Computed values

At the HSE06-D3(BJ)//r2SCAN+rVV10 level, the reaction HfCp(OMe)3 → Hf(C5H5)(OMe)2* + OMe* (with one of the surface's OH pulled off it and onto the Hf, so that the unit has no bond to the surface; HfCp(OMe)3 = (cyclopentadienyl)trimethoxohafnium) on native copper oxide modeled as Cu2O(100) with 5.6 bridging OH nm⁻² (1.43 nm² supercell) (remark: not checked against measurements; a product has no bond to the surface, and might desorb) shows a ΔEr for forming the adsorbed products from the non-interacting reactants of -1.27 eV.